formula & space group & system & functional & E_surf [J/m²] \\
\hline
FeCo₂Ni₄ (11-20) surface & R3m & 6.1 Å film & r2SCAN meta-GGA & 2.44 \\